First-principles data

With HSE06 ΔSCF on r2SCAN+rVV10 geometries, we obtain for an N atom (in C4H12NSi; bonded to 2 C and Si, and to Si of the surface) of reacted SiMe3(NMe2) (split into C4H12NSi (on C and Si) and CH3 (on Si)) on bare 4H-SiC(11-20) (coverage 0.93 per nm²) (remark: its lab check passed, but had no case like this; other products may be lower) a core-level N 1s binding energy (from the vacuum level of the adsorbate-free surface, calibrated to one measured line) of 405.65 eV.